Calculated properties

Task: estimate the LDA result for monoclinic CdCu2GeSe3Te (space group Cm) (remark: doubtful: it includes the strain energy of another functional's geometry).
Answer: heat of formation -0.24 eV atom⁻¹

Q: What does HSE06 give for tetragonal GaYH4F2 (space group I4/mmm) (remark: doubtful: it includes the strain energy of another functional's geometry)?
A: The heat of formation is -1.22 eV atom⁻¹.

Q: What does GAM give for orthorhombic Au6Pd2Ru (space group Immm) (remark: doubtful: it includes the strain energy of another functional's geometry)?
A: The heat of formation is 0.13 eV atom⁻¹.

Q: What does HSE06 give for Na2MnF6 (space group P-31m) (spins ferromagnetic)?
A: The heat of formation is -2.71 eV atom⁻¹.

Task: estimate the N12 result for C16H10HgN4O2 (space group P-1) (remark: doubtful: it includes the strain energy of another functional's geometry).
Answer: heat of formation -0.12 eV atom⁻¹

Task: estimate the PET-MAD-S 1.6 (machine-learned potential) result for rhombohedral Al2Ca (space group R-3m) (remark: doubtful: it relaxed to a cell whose proportions differ from the given one's by over 8%).
Answer: heat of formation 0.10 eV atom⁻¹
In experiments on Al2Ca (Fd-3m), the formation enthalpy is -100 kJ/mol, or -0.346 eV/atom.

Q: What does r²SCAN+rVV10 give for Zr3CrSe8 (space group P-3m1)?
A: The heat of formation is -1.30 eV atom⁻¹.

Q: What does r²SCAN+rVV10 give for tetragonal Sn7Co2Ca (space group I4/mmm)?
A: The heat of formation is -0.12 eV atom⁻¹.

Q: What does LDA give for Mg6NiGa2 (space group P-62m) (remark: doubtful: it includes the strain energy of another functional's geometry)?
A: The heat of formation is -0.15 eV atom⁻¹.

Task: estimate the MACE-MPA-0 (machine-learned potential) result for tetragonal SnHfBa3O7 (space group I4mm).
Answer: heat of formation -2.90 eV atom⁻¹

Q: What does r²SCAN+SOC give for tetragonal Lu2AsBi (space group P4/nmm)?
A: The heat of formation is -0.86 eV atom⁻¹.

Task: estimate the r²SCAN result for orthorhombic MnMg2PN4 (space group Fmm2).
Answer: heat of formation -0.86 eV atom⁻¹

Q: What does r²SCAN give for rhombohedral ZrLaO2 (space group R-3m)?
A: The heat of formation is -2.84 eV atom⁻¹.

Task: estimate the TM result for rhombohedral Ac2SH4 (space group R-3m).
Answer: heat of formation -1.13 eV atom⁻¹

Q: What does PET-OMat-S (machine-learned potential) give for monoclinic PbLi2GeS3Se (space group Cc)?
A: The heat of formation is -0.80 eV atom⁻¹.

Task: estimate the r²SCAN result for hexagonal Al3Co2W3 (space group P-62m).
Answer: heat of formation 0.08 eV atom⁻¹

Q: What does HSE06 give for monoclinic Pt2WSe4STe (space group Cm) (remark: doubtful: it includes the strain energy of another functional's geometry)?
A: The heat of formation is -0.27 eV atom⁻¹.

Q: What does PBEsol give for orthorhombic TaNaAgLiTe4 (space group P222)?
A: The heat of formation is -0.42 eV atom⁻¹.

Q: What does HSE06 give for tetragonal IrPb2O4 (space group I4/mmm) (remark: doubtful: it includes the strain energy of another functional's geometry)?
A: The heat of formation is -0.73 eV atom⁻¹.

Task: estimate the r²SCAN+rVV10 result for MgTiFe4 (space group F-43m) (remark: doubtful).
Answer: heat of formation -0.02 eV atom⁻¹

Q: What does PBEsol give for monoclinic PbGe3Te4 (space group Pm)?
A: The heat of formation is -0.13 eV atom⁻¹.

Q: What does r²SCAN give for orthorhombic PbHg2Te3 (space group Cmc2_1)?
A: The heat of formation is -0.20 eV atom⁻¹.

Task: estimate the LDA result for tetragonal Ni2Pd5Fe2Si (space group P4/mmm).
Answer: heat of formation -0.05 eV atom⁻¹

Q: What does HSE06 give for orthorhombic SnMnSc (space group Pnma) (remark: doubtful: it includes the strain energy of another functional's geometry)?
A: The heat of formation is -0.40 eV atom⁻¹.

Task: estimate the AM05 result for Y3In3ZrTe8 (space group R-3m) (remark: doubtful: it includes the strain energy of another functional's geometry).
Answer: heat of formation -0.95 eV atom⁻¹

Task: estimate the vdW-DF-cx result for MgZrPd2 (space group P63/mmc).
Answer: heat of formation -0.63 eV atom⁻¹

Q: What does r²SCAN give for tetragonal CdPt2Mn (space group P4/mmm)?
A: The heat of formation is -0.57 eV atom⁻¹.

Task: estimate the PBEsol result for tetragonal In3ZnPt4Y2 (space group P-4m2).
Answer: heat of formation -0.69 eV atom⁻¹

Q: What does HSE06 give for Hf5Ir4Co (space group P4/mmm) (remark: not the ground state)?
A: The heat of formation is -0.93 eV atom⁻¹.

Task: estimate the HSE06 result for tetragonal In5PtHf (space group P4/mmm).
Answer: heat of formation -0.28 eV atom⁻¹

Q: What does HSE06 give for trigonal Al2FeSn4O (space group P-3m1) (remark: doubtful: it includes the strain energy of another functional's geometry)?
A: The heat of formation is 0.12 eV atom⁻¹.

Task: estimate the PET-OMat-S (machine-learned potential) result for orthorhombic Ni4ZrHf2Ge2Si2 (space group Immm).
Answer: heat of formation -0.80 eV atom⁻¹